r2SCAN+rVV10 predicts that amorphous In92Zn8 oxide (remark: a learned potential made the glass) has a dens. of 6.78 g/cm^3. a learned potential predicts that a-Ge–As–Sb–Te (36 at.% Ge, 8 at.% As, 16 at.% Sb and 40 at.% Te) has a ρ_mass of 5.527 g/cm^3, a number density of 32.421 atoms/nm³ and an average coordination of 3.175. r2SCAN+rVV10 gives a-SiAlOx (Si:Al = 59:41) (remark: a learned potential made the glass) a dens. of 2.41 g/cm^3. r²SCAN gives amorphous W76Al18Nb6 (remark: a learned potential made the glass; some cells are partly ordered) a dens. of 15.3 g/cm^3.